{"formula": "zinc-blende ZnS", "sg": "F-43m", "case": "Sn on S's site", "xc": "DD-RSH-CAM", "zero phonon line (hole capture at charge 0) [eV]": 2.15, "relaxation energy (hole capture at charge 0) [eV]": 0.49, "mean phonon energy (hole capture at charge 0) [meV]": 27, "lower bound on the Huang Rhys factor (hole capture at charge 0)": 18.0, "classical barrier to nonradiative capture (hole capture at charge 0) [eV]": 1.42, "emission peak if radiative (hole capture at charge 0) [eV]": 1.66}
{"formula": "4H-SiC", "sg": "P63mc", "case": "Cd on Si's site, 4H polytype, hexagonal (h) Si site, charge +1, 3 unpaired electrons, no free-carrier scattering, 1e20 defects/cm³", "xc": "r²SCAN + T-matrix and Boltzmann transport", "remark": "this method missed its lab check on dopants that give free carriers; the defect's scattering is probably a little low; leaves out scattering by the defect's spin or reorientation", "mean phonon-defect scattering rate (2 THz) [ns⁻¹]": 1.8, "mean phonon-defect scattering rate (3 THz) [ns⁻¹]": 39, "mean phonon-defect scattering rate (4 THz) [ns⁻¹]": 670, "mean phonon-defect scattering rate (6 THz) [ns⁻¹]": 56, "mean phonon-defect scattering rate (8 THz) [ns⁻¹]": 74, "mean phonon-defect scattering rate (12 THz) [ns⁻¹]": 100}
{"formula": "amorphous indium zinc oxide with an atomic In:Zn ratio of 1:5", "case": "hydroxyl's H at an O vacancy holding two H (charge +2)", "xc": "r2SCAN", "remark": "such values missed their lab check, which had only other elements; a learned potential made the glass; some sites include a lasting rearrangement of the glass", "size of the quadrupole coupling C_Q of ²H (mean over 6 sites) [MHz]": 0.200, "size of the quadrupole coupling C_Q of ²H (lowest of 6 sites) [MHz]": 0.139, "size of the quadrupole coupling C_Q of ²H (highest of 6 sites) [MHz]": 0.279, "scatter (1σ) of the size of the quadrupole coupling C_Q of ²H (over 6 sites) [MHz]": 0.054}
{"formula": "reaction Ti(N(CH3)2)2Cl2* → Ti(N(CH3)2)Cl2* + N(CH3)2* on Al-terminated Al3Ti(110) precovered with 17.9 Ti per nm²", "case": "supercell area of 1.4 nm²", "xc": "rev-vdW-DF2", "remark": "this method missed its lab check on clean surfaces' barriers; the surface itself rearranges; the program warned about an electronic state", "energy of the transition state less that on the clean surface, both relative to the gas [eV]": -4.10}
{"formula": "Si_1 on monolayer MoSe₂", "xc": "transition-state theory on HSE06//r²SCAN+rVV10 with r²SCAN+rVV10's prefactor", "remark": "the same calculation in r2SCAN+rVV10 missed its lab check on barriers; functionals disagree on its spin", "rate per path of hopping in the easiest direction (25 °C) [s⁻¹]": 7.9e+08, "rate per path of hopping in the easiest direction (100 °C) [s⁻¹]": 3.3e+09, "rate per path of hopping in the easiest direction (250 °C) [s⁻¹]": 1.7e+10, "rate per path of hopping in the easiest direction (400 °C) [s⁻¹]": 4.1e+10}
{"formula": "wurtzite-type Zn₀.₆₇Mg₀.₃₃O with calcium substituted on 16.7% of the cation sites", "case": "zero stress, single Zn₂₄Mg₁₆Ca₈O₄₈ SQS, homogeneous polarization switching via the nonpolar h-BN-like phase", "xc": "r2SCAN", "remark": "not checked against measurements", "energy of the reversed state relative to the start, with the dopants left in place [meV per formula unit]": -3.7, "spontaneous polarization (half the charge switched along c) [μC/cm²]": 71.1}
{"formula": "hydroxylated β-Ga2O3(010), with 5.8 terminal OH and 5.8 bridging OH per nm²", "case": "C atom (in C2H6GaO3; bonded to 3 H and O) of the adsorbed product of the step O-GaMe2* + O3 → O-GaMe(OOOMe)* (earlier: GaMe3 binds at O-H and loses Me as CH4), coverage 0.73 per nm²", "xc": "HSE06 ΔSCF on r²SCAN+rVV10 geometries", "remark": "its lab check passed, but had no case like this; the product may have lower forms", "core-level C 1s binding energy (from the vacuum level of the adsorbate-free surface, calibrated to one measured line) [eV]": 291.22}
{"formula": "Os", "sg": "P6₃/mmc", "case": "In diffusion via vacancies, substitutional on the Os site, paired with V_Os", "xc": "optB86b-vdW on r²SCAN geometries", "remark": "the same calculation in r2SCAN missed its lab check on differences between solutes", "activation energy of diffusion with equilibrium vacancies [eV]": 5.76, "activation energy of diffusion at a fixed vacancy concentration [eV]": 2.45}